Q: What does PET-OMAD-S (machine-learned potential) give for tetragonal ordered Ga0.8Al0.2As (I-4m2, #119)?
A: The wavenumber of the lowest-lying optical phonon at the Brillouin zone centre (negative if imaginary) is 56.83 1/cm.

Q: What does r2SCAN meta-GGA give for cubic CuPd2Zn (Fm-3m, #225) (+1.6% (110) biaxial strain, out-of-plane dimension fixed)?
A: The wavenumber of the lowest-lying optical phonon at the Brillouin zone centre (negative if imaginary) is 142.1 1/cm.

Task: estimate the DFT (PBEsol) result for triclinic GaInZnSe3Te (P1, #1).
Answer: wavenumber of the lowest-lying optical phonon at the Brillouin zone centre (negative if imaginary) 61.53 1/cm

Q: What does MACE-MPA-0 (machine-learned potential) give for CsHI2 (I4/mcm)?
A: The wavenumber of the lowest-lying optical phonon at the Brillouin zone centre (negative if imaginary) is 22.05 1/cm.

Task: estimate the r2SCAN meta-GGA result for trigonal LuBaO6Cl (P312, #149).
Answer: wavenumber of the lowest-lying optical phonon at the Brillouin zone centre (negative if imaginary) -43.70 1/cm, mean high-frequency relative permittivity 3.536 and directionally averaged long-wavelength refractive index 1.880

Task: estimate the PET-OMat-S (machine-learned potential) result for tetragonal Sc2CdS4 (P-42m, #111).
Answer: wavenumber of the lowest-lying optical phonon at the Brillouin zone centre (negative if imaginary) 68.01 1/cm

Q: What does DFT (PBEsol) give for rhombohedral Pd2V2C (R-3m, #166)?
A: The wavenumber of the lowest-lying optical phonon at the Brillouin zone centre (negative if imaginary) is 75.86 1/cm, the phonon resistivity ρph perpendicular to c at room temperature is 15.85 μΩ-cm, the c-axis electron-phonon resistivity at room temperature is 70.42 μΩ-cm, the e-ph coupling constant is 0.561 and the electron mean free path at room temperature is 4.369 nm.

Q: What does DFT (PBEsol) give for Pt7Zn (Fm-3m)?
A: The wavenumber of the lowest-lying optical phonon at the Brillouin zone centre (negative if imaginary) is 74.90 1/cm, the e-ph coupling constant is 0.405 and the electron mean free path at room temperature is 6.733 nm.

Q: What does vdW-DF-cx give for B2 rhodium aluminide (ε_[110] = -2%, uniaxial)?
A: The wavenumber of the lowest-lying optical phonon at the Brillouin zone centre (negative if imaginary) is 282.0 1/cm.

Q: What does DFT (PBEsol) give for tetragonal CuPdSrGe2 (I-4m2, #119)?
A: The wavenumber of the lowest-lying optical phonon at the Brillouin zone centre (negative if imaginary) is 41.40 1/cm.

Q: What does r2SCAN meta-GGA give for B2 NiMn (Pm-3m) (-0.8% uniaxial strain along [110])?
A: The wavenumber of the lowest-lying optical phonon at the Brillouin zone centre (negative if imaginary) is 259.5 1/cm.

Task: estimate the r2SCAN meta-GGA result for orthorhombic Ga2Al3P3Bi2 (Imm2, #44).
Answer: wavenumber of the lowest-lying optical phonon at the Brillouin zone centre (negative if imaginary) 43.26 1/cm, average lattice thermal conductivity at room temperature 14.73 W m-1 K-1 and Tr(κL)/3 at room temperature with zero isotopic mass variance 14.80 W m-1 K-1

Task: estimate the r2SCAN meta-GGA result for monoclinic Hg2Ag4CaSr5 (C2/m, #12).
Answer: wavenumber of the lowest-lying optical phonon at the Brillouin zone centre (negative if imaginary) 30.18 1/cm

Q: What does DFT (PBEsol) give for monoclinic ThAg2K2S4 (C2/m, #12) (ε_[100] = +1.6%, uniaxial)?
A: The wavenumber of the lowest-lying optical phonon at the Brillouin zone centre (negative if imaginary) is 61.23 1/cm.

Task: estimate the DFT (PBEsol) result for orthorhombic AlSc2N3 (Pmmn, #59) (remark: doubtful).
Answer: wavenumber of the lowest-lying optical phonon at the Brillouin zone centre (negative if imaginary) 110.4 1/cm

Q: What does r2SCAN meta-GGA give for PbTa2O6 (C2/m)?
A: The wavenumber of the lowest-lying optical phonon at the Brillouin zone centre (negative if imaginary) is 43.49 1/cm, the mean high-frequency relative permittivity is 4.446 and the directionally averaged long-wavelength refractive index is 2.109.

Q: What does rVV10 give for SeTe2 (P1) (+0.5% biaxial strain in the (001) plane)?
A: The wavenumber of the lowest-lying optical phonon at the Brillouin zone centre (negative if imaginary) is 46.04 1/cm.

Task: estimate the r2SCAN meta-GGA result for Cs2NaRhF6 (Fm-3m).
Answer: wavenumber of the lowest-lying optical phonon at the Brillouin zone centre (negative if imaginary) 77.35 1/cm, mean high-frequency relative permittivity 2.484, directionally averaged long-wavelength refractive index 1.576 and ne − no 0.000

Q: What does DFT (PBEsol) give for HfCo2Ga (Fm-3m) (-3% uniaxial strain along [111], other dimensions held)?
A: The wavenumber of the lowest-lying optical phonon at the Brillouin zone centre (negative if imaginary) is 197.5 1/cm.

Task: estimate the r2SCAN meta-GGA result for L12 Ir3V (ε_[001] = +1.5%, uniaxial).
Answer: wavenumber of the lowest-lying optical phonon at the Brillouin zone centre (negative if imaginary) 110.1 1/cm

Q: What does DFT (PBEsol) give for trigonal ordered Sc0.5Al0.5N (P3m1, #156)?
A: The wavenumber of the lowest-lying optical phonon at the Brillouin zone centre (negative if imaginary) is 114.1 1/cm, the average lattice thermal conductivity at room temperature is 58.37 W m-1 K-1, the κ_lat ⊥ c at room temperature is 69.36 W m-1 K-1, the lattice contribution to the c-axis thermal conductivity at room temperature is 36.39 W m-1 K-1 and the Tr(κL)/3 at room temperature with zero isotopic mass variance is 58.40 W m-1 K-1.

Q: What does LC-ωPBE give for trigonal LaLi3As2 (P-3m1, #164)?
A: The wavenumber of the lowest-lying optical phonon at the Brillouin zone centre (negative if imaginary) is 119.5 1/cm.

Q: What does HSE06 hybrid DFT give for monoclinic ZnAg2SiO4 (Pc, #7) ((001)-plane biaxial strain: -1.5%)?
A: The wavenumber of the lowest-lying optical phonon at the Brillouin zone centre (negative if imaginary) is 46.39 1/cm.

Task: estimate the DFT (PBEsol) result for tetragonal ordered Nb0.75Ta0.25Mo (P4/mmm, #123).
Answer: wavenumber of the lowest-lying optical phonon at the Brillouin zone centre (negative if imaginary) 59.82 1/cm